Formula, Case, Method, Remark, log10[uptake rate on Mo(110) / uptake rate on AlN] at 250 °C, log10[uptake rate on Mo(110) / uptake rate on AlN] at 400 °C, log10[uptake rate on Mo(110) / uptake rate on AlN] at 550 °C
"uncovered Mo(110) compared with a NH2/NH3 (3:1)-terminated AlN(0001) surface, one group per top Al atom", "initial uptake of MoCl5 after the inhibitor ethanol (100 Pa; a layer with a one-molecule gap in each cell wherever it stays), precursor partial pressure 10 Pa", transition-state theory on rev-vdW-DF2//r2SCAN+rVV10 (no better than guessing on published processes), "this method missed its lab check on sticking probabilities; first steps on ideal surfaces, not a film's selectivity; this approach missed its lab check on selectivity; uptake on AlN may be too low; uptake on Mo(110) is rough", 4.6, 4.7, 4.7